- α-cristobalite SiO₂ (101) with silanol number αOH = 4.9 nm⁻² (single silanols), Nb atom (bonded to 5 F, and to O of the surface) of intact adsorbed NbF5, 0.61 nm⁻² coverage: HSE06 ΔSCF on r2SCAN+rVV10 geometries (remark: not checked against measurements; less sure, as electrons probably drifted into a level that the hole pulls down; less sure for a transition metal in a compound) core-level Nb 3d5/2 binding-energy shift (relative to Nb bonded to 5 F in gaseous NbF5) -1.21 eV
- gaseous (tert-butylimido)tris(diethylamido)niobium (Nb(NtBu)(NEt2)3), Nb atom (bonded to 4 N), isolated gas-phase molecule: r2SCAN ΔSCF on r2SCAN+rVV10 geometries (remark: its lab check passed, but lacked some of these elements; less sure for a transition metal in a compound) core-level Nb 3d5/2 binding-energy shift (relative to Nb bonded to 5 Cl in gaseous NbCl5) -5.00 eV, initial-state part of the Nb 3d5/2 shift (relative to Nb bonded to 5 Cl in gaseous NbCl5) -4.73 eV, final-state (screening) part of the Nb 3d5/2 shift (relative to Nb bonded to 5 Cl in gaseous NbCl5) -0.27 eV
- bare alpha-Al₂O₃ (0001), Nb atom (in Cl4Nb; bonded to 4 Cl, and to 3 O of the surface) of reacted NbCl5 (split into Cl4Nb (on Al and O) and Cl (on Al)), 0.73 nm⁻² coverage: r2SCAN ΔSCF on r2SCAN+rVV10 geometries (remark: not checked against measurements; other products may be lower; less sure, as electrons probably drifted into a level that the hole pulls down; less sure for a transition metal in a compound) core-level Nb 3d5/2 binding-energy shift (relative to Nb bonded to 5 Cl in gaseous NbCl5) -1.95 eV, final-state (screening) part of the Nb 3d5/2 shift (relative to Nb bonded to 5 Cl in gaseous NbCl5) -1.42 eV
- Ru(0001) (clean surface), Nb atom (bonded to 5 Cl, and to 3 Ru of the surface) of intact adsorbed NbCl5, 0.99 nm⁻² coverage: r2SCAN ΔSCF on r2SCAN+rVV10 geometries (remark: not checked against measurements; less sure for a transition metal in a compound) core-level Nb 3d5/2 binding-energy shift (relative to Nb bonded to 5 Cl in gaseous NbCl5, after adding the adsorbate-free surface's work function) -5.34 eV, initial-state part of the Nb 3d5/2 shift (relative to Nb bonded to 5 Cl in gaseous NbCl5, after adding the adsorbate-free surface's work function) -1.89 eV, final-state (screening) part of the Nb 3d5/2 shift (relative to Nb bonded to 5 Cl in gaseous NbCl5, after adding the adsorbate-free surface's work function) -3.45 eV